1. tetragonal MgSnP (100) surface (P4/nmm), 4.4 Å thick film: DFT-r2SCAN (remark: doubtful) density of states within about 0.2 eV of the Fermi energy 0.200 states/eV per atom